Tb2GeTaN5 [Cmc2_1, orthorhombic] | r2SCAN shifted to the HSE06 gap (remark: 4f levels left out) | calculated offset of the absorption onset above the band gap: 0.50 eV | photon energy at which the direct absorption coefficient reaches 10 μm⁻¹: 2.69 eV | linear absorption coefficient (direct transitions, 589 nm): 4.9 per μm | ideal solar cell efficiency for a 0.5 μm thick absorber with direct absorption only: 20.1 %
C12H12N6O8 [P2_1/c, monoclinic] | r2SCAN+rVV10 shifted to the HSE06 gap | photon energy at which the direct absorption coefficient reaches 1 μm⁻¹: 3.53 eV | calculated offset of the absorption onset above the band gap: 0.03 eV | photon energy at which the direct absorption coefficient reaches 10 μm⁻¹: 3.53 eV | linear absorption coefficient (direct transitions, 589 nm): 0.00 per μm | ideal solar cell efficiency for a 0.5 μm thick absorber with direct absorption only: 1.2 %